NiCu (001) (space group C2/m, #12), 17.0 Å thick film
functional: r2SCAN meta-GGA
DOS within ~0.2 eV of EF: 0.917 states/eV per atom
maximum spin magnetic moment on a single atom: 0.620 Bohr magnetons

Rh5Ni4 (101) (space group I4/mmm, #139), 9.9 Å thick film
functional: HSE06 hybrid DFT
DOS within ~0.2 eV of EF: 0.367 states/eV per atom
spin polarization P close to the Fermi level: -30.35 %
maximum spin magnetic moment on a single atom: 1.267 Bohr magnetons

IrGaGe2 (space group Cmcm), (110) surface, 10.7 Å film
functional: HSE06 hybrid DFT
DOS within ~0.2 eV of EF: 0.185 states/eV per atom

BaZn2AlGe (100) (space group I4mm, #107), 13.3 Å thick film
functional: OFR2
DOS within ~0.2 eV of EF: 0.383 states/eV per atom

CoTe (space group P4/nmm, #129), nanosheet, 3 monolayers
functional: rVV10
DOS within ~0.2 eV of EF: 1.073 states/eV per atom

Ca2Pd2In3, slab model of the (110) surface, thickness ≈ 8 Å, indices referred to the ordered cell, Li substituted for the outermost Ca
functional: r2SCAN meta-GGA
DOS within ~0.2 eV of EF: 0.501 states/eV per atom

TiRuRhAl (110) (space group F-43m, #216), 8.5 Å thick film
functional: optB88-vdW
DOS within ~0.2 eV of EF: 0.515 states/eV per atom

Hf8Al (001) (space group I4/mmm, #139), 4.3 Å thick film
functional: DFT (PBEsol)
DOS within ~0.2 eV of EF: 1.005 states/eV per atom

PdNiTe (010) (space group Pnma, #62), 5.6 Å thick film
functional: r2SCAN+rVV10
DOS within ~0.2 eV of EF: 0.637 states/eV per atom

IrNi4Zn5 (110) (space group P4/mmm, #123), 6.2 Å thick film
functional: r2SCAN meta-GGA
remark: doubtful
DOS within ~0.2 eV of EF: 0.637 states/eV per atom

Ag2In3 (space group C2/m, #12)
functional: HSEsol
DOS within ~0.2 eV of EF: 0.321 states/eV per atom

Rh3Pd (110) (space group P4/mmm, #123), 7.6 Å thick film
functional: r2SCAN meta-GGA
remark: doubtful
DOS within ~0.2 eV of EF: 1.787 states/eV per atom

Nb5VW4 (space group P4/mmm), (101) surface, 6.3 Å film
functional: r2SCAN+rVV10
DOS within ~0.2 eV of EF: 1.088 states/eV per atom

Sr4Ag (space group Fdd2, #43)
functional: r2SCAN meta-GGA
DOS within ~0.2 eV of EF: 0.938 states/eV per atom

Au3CuIn2Sn6 (space group P-3m1), (10-10) surface, 7.6 Å film
functional: r2SCAN meta-GGA
DOS within ~0.2 eV of EF: 0.313 states/eV per atom

Mg2Pd3Zn (110) (space group P4/mmm, #123), 8.4 Å thick film
functional: r2SCAN-L
remark: doubtful
DOS within ~0.2 eV of EF: 0.365 states/eV per atom